Calculated properties

C8H6F4 (space group P-1, #2) | r2SCAN+D3(BJ) | cell volume per atom: 9 Å^3/atom